{"compound": "gaseous Mn(EtCp)(OH)⁻", "system": "quintet, anion of: (ethylcyclopentadienyl)(hydroxo)manganese", "method": "ωB97M-V//ωB97X-D3(BJ)", "remark": "spin-contaminated", "electronic energy of the S = 3 state relative to the S = 2 state [eV]": 0.41}